| formula | symmetry | case | measured | method | remark | result |
|---|---|---|---|---|---|---|
| ZnAg$_3$ | Imm2, no. 44 | - | - | PET-MAD-S 1.6 (machine-learned potential) | - | elastic Debye temperature 236.1 K |
| dhcp Au | - | - | Au (Fm-3m): density = 19.3 g/cm³ (pure) | DFT-PBEsol | - | lattice constant a 2.866 Å; lattice constant c 9.555 Å; density 19.25 g/cm³; mean distance to the nearest neighbour 2.866 Å; shortest distance between two atoms 2.866 Å |
| KTlCl$_2$ | P4/mmm, no. 123 | - | - | SevenNet-l3i5 (machine-learned potential) | - | volume 34 Å³ per atom |
| ordered Ge$_{0.25}$Si$_{0.75}$C (010) | Cm, no. 8 | 5.7 Å film | - | DFT-PBE | - | electron affinity 4.3 eV |
| PtNiGeSi | P4mm, no. 99 | - | - | PET-OMat-S (machine-learned potential) | - | shear modulus (Hill average) 48.38 GPa; Young's modulus (Hill average) 130.9 GPa |
| NbReS$_3$Te | P3m1, no. 156 | phosphorus substituting for tellurium (PTe), 1 in 4 | - | rev-vdW-DF2 | doubtful: the average over energy may be far from the value at the Fermi level itself, and can even change the other way | density of states within about 0.4 eV of the Fermi level 0.537 states/eV per atom |
| YScInN$_3$ | - | (010)-oriented film, about 7 Å thick (on the ordered crystal's own axes), with Bi for the outermost Y | - | DFT (LDA) | - | calculated smallest direct gap 0.592 eV |
| ordered Ge$_{0.5}$Si$_{0.5}$O$_2$ (100) | P$\bar{4}$2$_1$m, no. 113 | 4.4 Å film | - | DFT-PBE | - | electron affinity 4.1 eV |
| NbWS$_2$Se$_2$ | - | neutral selenium-on-sulfur antisite defect (SeS) (next to 1 Nb and 2 W) in a sheet, 36-atom cell, from the pure elements | - | DFT-r2SCAN | doubtful: it includes the strain energy of another functional's geometry | formation energy 0.4 eV |
| In$_6$As$_5$Sb | P3m1, no. 156 | cadmium substituting for indium (CdIn) (site 2 of 6), 16.7% Cd | - | PBE+D3(BJ) | doubtful | net spin moment of the cell 0.000 μB; largest spin moment on one atom 0.000 μB |
| LuNbO$_4$ | P2/c, no. 13 | - | - | DFT-PBEsol | - | lattice constant a 5.044 Å; lattice constant b 5.337 Å; lattice constant c 5.228 Å; density 7.870 g/cm³; mean distance to the nearest neighbour 1.960 Å; β of the conventional cell 95.77 ° |
| CdI2 | R-3m | sheet, 2 layers | - | PBE+D3(BJ) | - | ionization energy 6.2 eV |
| CdZn$_2$Te$_3$ | Cm, no. 8 | neutral cadmium monovacancy (VCd) (site 1 of 2), 36-atom cell, from the pure elements | - | DFT-PBE | - | formation energy 2.2 eV |
| ordered InSb$_{0.75}$As$_{0.25}$ | P$\bar{4}$3m, no. 215 | - | - | DFT-r2SCAN | doubtful: it includes the strain energy of another functional's geometry | formation energy -0.3 eV per atom |
| Na$_4$MgAu | I422, no. 97 | - | - | BLYP | - | density of states within about 0.4 eV of the Fermi level 0.372 states/eV per atom |
| ordered Ga$_{0.5}$Al$_{1.5}$O$_3$ | R$\bar{3}$, no. 148 | neutral aluminum monovacancy (VAl) (site 2 of 2), 40-atom cell, from the pure elements | - | MACE-MPA-0 (machine-learned potential) | - | formation energy 11.2 eV |